When BAs (F-43m) with Be on 6.25% of the B sites (2.3×10²¹ cm⁻³) (periodic array of neutral dopants, at the undoped r2SCAN lattice, no spin-orbit coupling) is calculated with r²SCAN (remark: the same calculation in HSE06 missed its lab check), the m*h,opt is 0.387 m_0 and the ωp (unscreened) is 2.85 eV.
When AlSb (F-43m) with Si on 1.56% of the Sb sites (2.7×10²⁰ cm⁻³) (periodic array of neutral dopants, at the undoped r2SCAN+rVV10 lattice, no spin-orbit coupling) is calculated with TASK on r²SCAN geometries (remark: the same calculation in HSE06 missed its lab check), the m*h,opt is 0.400 m_0 and the ωp (unscreened) is 0.960 eV.
We ran TASK on r²SCAN+rVV10 geometries on 2H-MoS2:V (P63/mmc, [V] = 5.8×10²⁰ cm⁻³, 3.12% of Mo sites) (layered crystal in bulk form, neutral dopant superlattice, r2SCAN+rVV10 cell parameters of the undoped host, SOC excluded) (remark: the same calculation in HSE06 missed its lab check) and found that its m*h,opt is 0.828 m_0 and its ωp (unscreened) is 0.980 eV.
We ran r²SCAN on Be-doped BP (F-43m, 6.25% of B sites substituted, 2.7×10²¹ cm⁻³) (without spin-orbit coupling, periodic arrangement of neutral dopant atoms, undoped bulk r2SCAN cell dimensions) (remark: the same calculation in HSE06 missed its lab check) and found that its m*h,opt is 0.455 m_0 and its ωp (unscreened) is 2.85 eV.